* amorphous niobium titanium oxide (Ti/(Nb+Ti) = 0.43): r²SCAN+rVV10 (remark: a learned potential made the glass) vibrational specific heat (harmonic, T = 500 K) 0.653 J g⁻¹ K⁻¹, vibrational specific heat (harmonic, T = 600 K) 0.677 J g⁻¹ K⁻¹